First-principles data

Q: What does PBE+SOC give for the (110) facet of TaNbC2 (P4/mmm) (thickness t = 4.5 Å)?
A: The calculated band gap is 0.00 eV.

Q: What does DFT-PBE give for a slab model of the (001) surface of LiAg2 (thickness ≈ 14 Å, indexed as {0001} in the underlying hexagonal cell, Au substituted for the outermost Ag)?
A: The calculated band gap is 0.00 eV.

Q: What does rev-vdW-DF2 give for Ge2SSe (P21/m)?
A: The mean electron mass is 0.26 m_e.

Task: estimate the PBE0@PBE result for the (11-20) facet of Al2PAs (R3m) (thickness t = 11.8 Å).
Answer: calculated smallest direct gap 2.851 eV